Compound & System & Functional & Remark & Result \\
\hline
B1 MgO & C-for-O substitution, spin magnetic moments of 1 and 0 μB in charge states -1 and -2, respectively & DD-r2SCAN & such values missed their lab check & effective phonon energy (charge -1, along the -1/-2 configuration coordinate) 66 meV; relaxation energy (charge -2, from the geometry of charge -1) 1.20 eV; Huang Rhys factor (charge -2, from the geometry of charge -1) 16; effective phonon energy (charge -2, along the -1/-2 configuration coordinate) 67 meV; emission width at 0 K (electron capture at charge -1) 0.70 eV \\
vacancy-compensated Ba-doped Pca2₁ ZrO2, Ba on 6.25% of cation sites and vacancies on 3.12% of O sites & (001) film, 0% biaxial strain, one Zr30Ba2O62 SQS, lowest-barrier unconstrained switching path found, 32 f.u. & DFT-LDA & not checked against measurements & switching barrier 22.9 meV per formula unit \\